First-principles data

Formula	Space group	System	Theory	Remark	VBM depth below vacuum [eV]
BiSbTe3	P2_1/m, No. 11	two-dimensional crystal, 1 layer	DFT-LDA	-	5.40
(100) ordered PbSe0.75Te0.25 surface	C2/m, No. 12	14.3 Å film	revPBE	doubtful: the cells may differ in a second way, such as a distortion that only some of them made, so their differences needn't come from the stated change	5.07
geikielite (MgTiO3)	R-3	(0001) surface, 18.5 Å film	PBE+U	-	5.73
GaAl2PAs2	Imm2	(010) surface, 18.0 Å film	revPBE+D3(BJ)	-	5.18